DFT results

| compound | symmetry | theory | remark | energy of mixing from ZnSe and HgSe in the P63mc structure [meV/atom] |
|---|---|---|---|---|
| ZnHgSe2 | Cm | AM05+U | doubtful: it includes the strain energy of another functional's geometry | 24.89 |